Compound	Symmetry	Method	Calculated band gap [eV]
tetragonal InBa3O5	I4/mcm, tetragonal	PBEsol	0.0